Computed values

According to PBEsol, Fe3Ni3Pd2 (space group Cmmm) has a mean density of states in a window of roughly ±0.4 eV centred on EF of 0.850 states/eV per atom, a spin polarization near EF of -56.84 %, a largest atomic spin magnetic moment of 2.861 Bohr magnetons, a magneto-crystalline anisotropy energy per atom (positive values indicate an easy axis) of 0.003 meV per atom, a K_MCA (> 0 for an easy axis) of 0.043 MJ/m³ and an orbital moment m_orb of the most strongly magnetic element of 0.052 Bohr magnetons. According to r2SCAN, Sn substituting for As in RbK2Cu3As2 (space group R-3m) (1 in 8) has a substitution energy E_sub of 2.2 eV. At the BEEF-vdW level, RbLiPdF6 (space group P312) (remark: doubtful: it includes the strain energy of another functional's geometry) shows a formation energy from the elements of -2.2 eV atom⁻¹. According to HSE06, the (100) surface of Ta3V2C5 (space group C2/m) (4.4 Å film) has a theoretical band gap of 0.0 eV.